First-principles data

DFT-HSE06 run on rhodium platinum silicide (Rh4PtSi2) in R-3m finished: DOS within ~0.2 eV of E_F = 0.382 states/eV per atom, Hill-averaged shear modulus G_H = 45.03 GPa, aggregate Young's modulus Y (VRH) = 126.6 GPa, second-order elastic constant C11 = 311.0 GPa, second-order elastic constant C12 = 267.3 GPa, second-order elastic constant C13 = 182.8 GPa
r²SCAN+D3(BJ) run on C14H4Se12 in P2_1, lattice parameters set to C14H4S12 values finished: hole effective mass (harmonic mean over directions) = 0.872 m₀
MACE-MPA-0 (machine-learned potential) run on Co-Pt-Ni compound Co3PtNi4 in P4/mmm finished: ΔH_f = 0.01 eV atom⁻¹
GW (G0W0 from HSE06) run on Cu2SiS2Te in Imm2 finished: calculated band gap E_g = 1.48 eV
r²SCAN+D3(BJ) run on zirconium telluride (ZrTe5) in Cmcm, under biaxial strain of -2% in the (001) plane finished: cell volume per atom = 32.7 A^3/atom
SevenNet-0 (machine-learned potential) run on KCdPS4 in I-4 (remark: without LO-TO splitting) finished: highest-frequency Γ mode without LO–TO splitting = 472 1/cm
DFT-r2SCAN run on AuBiTe in C2/c, +0.8% biaxial strain in the (001) plane finished: cell volume per atom = 29.9 A^3/atom
HSE06+BSE run on strontium tantalum oxide (SrTa2O6) in P4/mmm, +2% (001) biaxial strain, out-of-plane dimension fixed finished: median photon energy of the optical transitions = 6.214 eV